Compound	Case	Theory	Remark	Stable charge from the valence band maximum to the conduction band minimum of In0.5Ga0.5As [e]
In on Al's site near the interface of Al2O3 on As-terminated In0.5Ga0.5As(001)	1.3 Å into the amorphous Al2O3 from interface 1, the upper As-terminated (001) face of In0.5Ga0.5As against Al2O3, at a site bonded to 4 O	HISS	one site in one model; shallow levels aren't counted	0.00